Calculated properties

With PBEsol, we obtain for the (110) surface of ordered Ta0.5Nb0.5Ru (No. 123) (8.5-Å-thick slab) a specific surface energy of 2.65 J/m^2.